{"compound": "Ti6InSn", "space_group": "Pm-3", "method": "r2SCAN+rVV10", "formation energy [eV/atom]": -0.26}